Calculations on Cu1 La1 Pd1 Sn2 in P21/m with r2SCAN yield a shortest Cu–Sn bond length of 2.60 Å, a shortest Pd–Sn bond length of 2.64 Å and a shortest La–Cu bond length of 3.24 Å.